DFT results

Formula	Symmetry	Case	Functional	Remark	Result
Si8Ge5Sn3	P3m1	Mn substituting for Si (site 5 of 8), 1 in 24	PBEsol	doubtful: the moment doesn't fit the electron count, so bands are partly filled on this k-mesh	total magnetic moment per cell 3.5 μ_B; largest local magnetic moment (spin contribution) 3.128 μ_B
Cd₅ZnSe₆	P1	neutral Vac_{Se} defect (site 4 of 6), 24-atom cell, chemical potentials of the pure elements	MACE-MPA-0+D3(BJ) (machine-learned potential)	-	formation energy 2.77 eV
HfSn₃S₇Se	Cm	As_{S} defect (site 5 of 7), 1 of 14 replaced	HSE06+D3(BJ)	-	calculated largest gap near EF 0.661 eV; calculated gap between the highest occupied and lowest unoccupied levels 0.661 eV; total magnetic moment per cell 1 μ_B; largest local magnetic moment (spin contribution) 0.467 μ_B
Hf2Ta3Ge4	P21/c	neutral Ge-on-Ta antisite (14-fold site), 36-atom cell, from the pure elements	PBEsol	-	formation energy 3.59 eV
Ti₂IrRh₉	P4/mmm	-	PBEsol	-	DOS within ~0.4 eV of EF 0.894 states/eV per atom
SrMg₄AgZn₂	R-3m	In_{Ag} defect, 1 of 4 replaced	r2SCAN	-	a-axis length 4.676 Å; unit cell dimension c 29.45 Å; avg. dopant–NN distance (8 neighbors) 2.927 Å; per-atom volume change ΔV/V0 1.189 %
KGdS₂	R-3m	-	MS0	-	largest local magnetic moment (spin contribution) 6.842 μ_B
Hf₄SeS	P-6m2	Mo_{Hf} defect (3-fold site), 1 of 16 replaced	LDA	doubtful: it includes the strain energy of another functional's geometry	energy of substitution 1.96 eV